CH2CCHC* → CHCCHC* + H* on Rh(100) | r2SCAN+rVV10//rev-vdW-DF2 (remark: the same calculation in rev-vdW-DF2 missed its lab check) | ETS − EIS, with the adsorbed reactant as initial state 0.24 eV
adsorbed HCOOH → adsorbed COOH + adsorbed H on Ir(111) bearing 2.5 Me-amd ligands per nm², 1.61 nm² cell, Me-amd: N,N'-dimethylacetamidinate | rev-vdW-DF2 (remark: this method missed its lab check on clean surfaces' barriers) | ETS − EIS, with the adsorbed reactant as initial state 0.69 eV | Ea,rev (from separately adsorbed products) 1.20 eV
reaction HCOOH* → CHOH* + O* on Ru(10-15) precovered with 2.2 TMM per nm², 1.35 nm² cell, tmm: trimethylenemethane | RPBE//rev-vdW-DF2 (remark: the layer rearranges into a lower form than its reference; an adsorbed state may be short-lived; the layer has a lower arrangement that the search missed; counts from the reactant's rearranged layer; the search may have missed a lower arrangement of the layer) | ETS − EIS, with the adsorbed reactant as initial state 0.72 eV
reaction MoCp2Cl2* → MoCpCl2* + (Cp)* on Mo(110) precovered with 11.4 H per nm², A = 1.75 nm² | optB88-vdW//rev-vdW-DF2 (remark: the same calculation in rev-vdW-DF2 missed its lab check on clean surfaces' barriers; an adsorbed state may be short-lived; DFT didn't follow the whole path) | ETS − EIS, with the adsorbed reactant as initial state 1.32 eV